Computed values

HSE06 predicts that the complex formed by a Si-on-C antisite defect and a substitutional Sc impurity at the Si site in 4H-silicon carbide (4H polytype, charge 0, spin 1/2, on the quasi-cubic site of C and the quasi-cubic site of Si, about C3v symmetry, nucleus: Sc with 4 C at 2.07 to 2.28 Å and 4 Si at 2.53 to 2.63 Å, part of the defect, 2.53 Å from the atom with the most spin) (remark: transition-metal guests' couplings missed their lab check) has a principal ⁴⁵Sc hyperfine value (smallest in size) of 9.24 MHz, a principal ⁴⁵Sc hyperfine value (middle in size) of 9.24 MHz, a principal ⁴⁵Sc hyperfine value (largest in size) of 92.1 MHz and a core-polarization part of the isotropic ⁴⁵Sc hyperfine coupling of -19.3 MHz.